Formula, Symmetry, Theory, Remark, Energy of mixing from Ge and Si in the P43212 structure [meV/atom]
SiGe2, C222_1, Tersoff (force field), -, 18.47
ordered Si0.5Ge0.5, P2_1, PBE, doubtful: it includes the strain energy of another functional's geometry, 32.73
Si3Ge, C2, PBE, doubtful: it includes the strain energy of another functional's geometry, 25.80